Simulation summary

We ran r2SCAN + spin-orbit coupling on holes in orthorhombic GeS2 (Fdd2) (remark: The holes are so heavy that they may hop rather than move in bands, which the calculation assumes) and found that its thermopower at room temperature for a doping level of 1e+18 cm⁻³ is 747 μV K⁻¹, its thermopower at room temperature for a doping level of 1e+19 cm⁻³ is 549 μV K⁻¹, its thermopower at room temperature for a doping level of 1e+20 cm⁻³ is 352 μV K⁻¹ and its thermopower at room temperature for a doping level of 1e+21 cm⁻³ is 165 μV K⁻¹.
We ran r2SCAN+rVV10 on barium calcium phosphide (BaCa₂P₂) (P3̄m1) (T = 300 K) and found that its cubic anharmonic force as a percentage of the harmonic force at classical thermal displacements is 18, its percentage of the inverse lifetime of heat-carrying phonons due to four-phonon collisions is 7 and its 100 × κC/(κP + κC) is 2.
When iridium silicide (Ir₃Si₄) (Pnma) (T = 600 K) is calculated with r²SCAN (remark: metallic, and in good metals electrons carry most of the heat; the lattice part leaves out scattering by electrons, so may be too high), the intragranular κ_lat along the a axis (grain size 100 nm) is 2.7 W m⁻¹ K⁻¹, the lattice thermal conductivity κL of an individual 100 nm crystallite along the b axis is 3.7 W m⁻¹ K⁻¹ and the lattice thermal conductivity along the c axis within a single 100 nm grain is 3.0 W m⁻¹ K⁻¹.
When Li(O₂)₄ (P2/m) is calculated with r2SCAN+rVV10, the F_vib(50 K) is 68 meV per atom, the F_vib(100 K) is 66 meV per atom, the F_vib(200 K) is 51 meV per atom, the F_vib(298 K) is 28 meV per atom, the F_vib(600 K) is -81 meV per atom and the F_vib(1000 K) is -278 meV per atom.